DFT results

We ran r2SCAN on CdSiP2 (Pna21) (on the lattice of ZnSiP2) and found that its lowest optical phonon at the zone centre (negative if imaginary) is 45.69 cm⁻¹.